DFT results

Pb3ZrTi2O12 in P2/c
functional: r²SCAN+rVV10
formation energy: -2.3 eV atom⁻¹

KGd2ONI2 in Cmme
functional: r²SCAN+rVV10
magnetic moment per atom: 0.0 μ_B/atom

(01$\bar{1}$4)-oriented trigonal AuLa$_{6}$Te$_{5}$ surface in No. 164
functional: RPBE
remark: on (01−14), next to Au and La
RPBE energy of H$_2$ fragments coadsorbed on neighboring sites: -0.21 eV

GeW$_{18}$S$_{35}$ in P3m1, trigonal
functional: hybrid DFT (HSE06)
calculated band gap: 0.4 eV

PdIn$_2$O$_4$ in Immm, orthorhombic
functional: r²SCAN+rVV10
magnetic moment per atom: 0.0 μ_B/atom

Sr$_4$Sb$_6$O$_{19}$ in I23, cubic
functional: DFT (r2SCAN)
mass per unit volume: 5.57 g/cm^3
E$_{hull}$ (compound itself excluded from the hull): 32 meV atom⁻¹
cohesive energy per atom: 4.78 eV atom⁻¹

LiY$_2$I$_3$ in I4/mmm, tetragonal, face: (0 0 1)
functional: a learned potential, on slabs that it relaxed and DFT didn't
area-weighted surface energy of the Wulff shape (MLIP-relaxed slabs, no DFT relaxation): 0.26 J m-2
Wulff area fraction of the main facet family from slabs relaxed with a machine-learning potential but not with DFT: 64 %
flatness of the equilibrium crystal shape from slabs relaxed with a machine-learning potential rather than DFT: 3.74
elongation of the equilibrium crystal shape from slabs relaxed with a machine-learned potential rather than DFT: 1
ECS sphericity from MLFF-relaxed slabs without DFT relaxation: 0.70
area fraction of {001} facets in the Wulff shape (MLIP-relaxed slabs, no DFT relaxation): 64 %

VReCo$_2$B$_2$ in Pmn2$_1$, orthorhombic, dilute limit of Cu doping
functional: DFT (r2SCAN)
enthalpy of solution of Cu: 0.89 eV
enthalpy of solution of Cu at saturation: 0.89 eV
lattice volume change per dissolved copper atom: 1.5 Å^3
excess of the dissolution enthalpy at saturation over its element-referenced value: 0.00 eV

chalcopyrite BeSiN$_2$ in I-42d, tetragonal
functional: TASK
calculated band gap: 4.8 eV

LaBe$_3$N$_3$ in Pm-3n, cubic
functional: DFT (r2SCAN)
B$_0$: 193 GPa

Co2OsAl3 in P-3m1
functional: DFT (r2SCAN)
B$_0$: 206 GPa

La$_3$Sc$_2$AsS$_6$ in Cmc2$_1$, orthorhombic
functional: r²SCAN+rVV10
mass per unit volume: 4.34 g/cm^3
E$_{hull}$ (compound itself excluded from the hull): 110 meV atom⁻¹
cohesive energy per atom: 5.78 eV atom⁻¹

TaMo$_2$Te$_4$(001) surface in P-1, triclinic
functional: DFT (r2SCAN)
γ$_{surf}$: 0.3 J m-2

MgWO$_4$ in Cmmm, orthorhombic
functional: r²SCAN+U
mass per unit volume: 6.80 g/cm^3
E$_{hull}$ (compound itself excluded from the hull): 141 meV atom⁻¹
measured: MgWO4 (P2/c): density = 6.89 g/cm³

Be$_2$SiS$_2$Br$_4$ in Ibam, orthorhombic, point defect $\mathrm{Al_{Si}}$
functional: r²SCAN+rVV10, against HSE06's band edges
remark: relaxed again to a volume 9% smaller than its try's
deepest defect energy level (above the VBM or below the CBM, whichever is closer): 1.03 eV
acceptor energy level E$_A$ measured from the top of the valence band: 1.03 eV
classical carrier capture barrier ΔE$_b$: 17.88 eV
acceptor-related emission peak energy: 3.12 eV

Hf$_7$Ta$_2$C$_6$Te$_3$ in P6$_3$/mcm, hexagonal
functional: DFT (r2SCAN)
remark: with most of the surface rearranged
Wulff-averaged surface energy: 0.55 J m-2
percentage of total facet area from the dominant form in the equilibrium morphology: 75 %
flatness of the equilibrium crystal shape: 6.13
equilibrium crystal shape (ECS) elongation: 1
sphericity (Wulff construction): 0.57
formation energy ΔE$_f$ for a 5 nm crystallite: -0.742 eV atom⁻¹

Y$_{15}$AuTi$_{15}$MoO$_{56}$ in R-3m, rhombohedral
functional: hybrid DFT (HSE06)
calculated band gap: 1.9 eV

Rb$_8$K$_8$Na$_7$InAl$_8$F$_{48}$ in Fm-3m, cubic
functional: DFT (r2SCAN)
V/N: 14 Å3/atom

Cs4NaSnWO3F9 in R3m
functional: DFT (r2SCAN)
magnetic moment per atom: 0.0 μ_B/atom

LaLuSi$_2$Se$_6$ in R3, rhombohedral
functional: DD-RSH-CAM with spin-orbit coupling
calculated excess of the smallest direct bandgap over the fundamental bandgap at the DD-RSH-CAM level: 0.00 eV

KHgSnNb$_3$S$_6$ in P6$_3$, hexagonal
functional: r²SCAN+rVV10
magnetic moment per atom: 0.0 μ_B/atom

(H$_3$O)HgF$_3$ in R3c, rhombohedral
functional: r²SCAN+rVV10
G: 18 GPa
Young's modulus of elasticity: 49 GPa

UPt$_7$Ag$_2$ in C2/m, monoclinic
functional: DFT (r2SCAN)
maximum local moment m$_{max}$: 1.04 μ_B
μ_0M_s: 0.00 T
absolute value of the spin polarization at E$_F$: 0.00 %
energy of the lowest non-ferromagnetic order relative to the ferromagnetic state: -6 meV per magnetic atom

CaScHf$_2$N$_4$ in Imma, orthorhombic
functional: DFT (r2SCAN)
B$_0$: 213 GPa